First-principles data

At the DFT-PBEsol level, hexagonal CdGe$_{2}$Mn$_{3}$ in No. 191 shows a net magnetic moment of 1.14 μB/atom.